Simulation summary

According to HSE06 hybrid DFT, MgZnCd2Te4 in Cm (+1.5% biaxial strain in the (010) plane) has a calculated E_g (direct) of 1.798 eV. According to LDA (VWN), RhGe₂ in Fm3̄m has an electronic density of states near the Fermi level (within about 0.2 eV) of 0.414 states/eV per atom and a Fermi velocity averaged over the Fermi surface of 7.248 10⁵ m/s.